DFT results

Ta2TiW8 (space group C2/m) was studied in MACE-MPA-0 (machine-learned potential) (remark: without LO-TO splitting), where its highest Γ-point phonon frequency equals 277 cm⁻¹.